Computed values

r2SCAN+rVV10 gives an MFM capacitor at V = 0 (film: Pca21 ZrO2 (111), both electrodes: Ru (0001)) (6 cation planes thick, hcp Ru strained to fit the film, abrupt single-domain model, polarization counted from cubic fluorite, with 1 O removed for each outermost cation at its top interface, polarized away from the top interface, at the interface that the polarization points away from) (remark: not checked against measurements) an interfacial separation (outermost film cations to first electrode plane) of 2.39 angstrom, a vertical buckling in the electrode's terminating layer at the interface of 0.14 angstrom and a QTAIM charge per unit area on the closer half of the electrode of -5.15 e/nm².
r2SCAN+rVV10 gives a shorted capacitor of polar (Pca21) Hf0.5Zr0.5O2 (001) between Ti-ended TiN(111) electrodes (8 cation planes thick, ordered alloy, rock-salt TiN strained to fit the film, abrupt single-domain model, polarization counted from cubic fluorite, with V in place of all the outermost cations and 1/2 O added for each outermost cation at its top interface, polarized toward the top interface, at the interface that the polarization points toward) (remark: not checked against measurements; the film reconstructed here) an interfacial separation (outermost film cations to first electrode plane) of 2.39 angstrom, a vertical buckling in the electrode's terminating layer at the interface of 0.21 angstrom, a QTAIM charge per unit area on the closer half of the electrode of 10.52 e/nm², a Bader atomic charge averaged over the film's outermost O atoms of -1.33 e and a maximum height of the film's O atoms above its outermost cation plane of 1.31 angstrom.
r2SCAN+rVV10 predicts that a Hf0.5Zr0.5O2(100) thin-film capacitor (tetragonal P42/nmc phase, Ni(001) electrodes, short-circuited) (8 cation planes thick, ordered alloy, clamped to the polar phase's lattice, pseudocubic indices, fourfold axis in the plane along the polar phase's long axis, fcc Ni strained to fit the film, abrupt single-domain model, at the wider of its two interfaces) (remark: not checked against measurements) has an interfacial separation (outermost film cations to first electrode plane) of 2.59 angstrom, a vertical buckling in the electrode's terminating layer at the interface of 0.25 angstrom, a QTAIM charge per unit area on the closer half of the electrode of 0.97 e/nm², a mean magnetic moment in the electrode's first plane of 0.74 μB, a Bader atomic charge averaged over the film's outermost O atoms of -1.25 e and a maximum height of the film's O atoms above its outermost cation plane of 1.08 angstrom.
r2SCAN+rVV10 gives the short-circuited V/o-HfO2/V heterostructure (polar Pca2_1 phase, all layers (111)-oriented) (6 cation planes thick, bcc V strained to fit the film, abrupt single-domain model, polarization counted from cubic fluorite, at the interface that the polarization points toward) (remark: not checked against measurements; an electrode reconstructed) an interfacial separation (outermost film cations to first electrode plane) of 2.30 angstrom, a vertical buckling in the electrode's terminating layer at the interface of 0.36 angstrom, a QTAIM charge per unit area on the closer half of the electrode of 1.42 e/nm², a Bader atomic charge averaged over the film's outermost O atoms of -1.36 e and a maximum height of the film's O atoms above its outermost cation plane of 1.03 angstrom.
r2SCAN+rVV10 gives a polar Pca2_1 HfO2(001) slab between the C faces of two TiC(111) electrodes shorted together (8 cation planes thick, rock-salt TiC strained to fit the film, single domain, polarization counted from cubic fluorite, at the interface that the polarization points away from) (remark: not checked against measurements; an electrode reconstructed; an interface reacted) an interfacial separation (outermost film cations to first electrode plane) of 1.69 angstrom, a vertical buckling in the electrode's terminating layer at the interface of 0.91 angstrom, a QTAIM charge per unit area on the closer half of the electrode of 3.30 e/nm², a Bader atomic charge averaged over the film's outermost O atoms of -1.29 e and a maximum height of the film's O atoms above its outermost cation plane of 2.20 angstrom.
r2SCAN+rVV10 predicts that an MFM capacitor at V = 0 (film: Pca21 Hf0.5Zr0.5O2 (001), both electrodes: Mo (110)) (8 cation planes thick, ordered alloy, bcc Mo strained to fit the film, abrupt single-domain model, polarization counted from cubic fluorite, with Sc in place of all the outermost cations and 1/2 O removed for each outermost cation at its top interface, polarized away from the top interface, at the interface that the polarization points away from) (remark: not checked against measurements) has an interfacial separation (outermost film cations to first electrode plane) of 3.03 angstrom, a vertical buckling in the electrode's terminating layer at the interface of 0.23 angstrom, a QTAIM charge per unit area on the closer half of the electrode of 1.41 e/nm², a Bader atomic charge averaged over the film's outermost O atoms of -1.21 e and a maximum height of the film's O atoms above its outermost cation plane of 1.84 angstrom.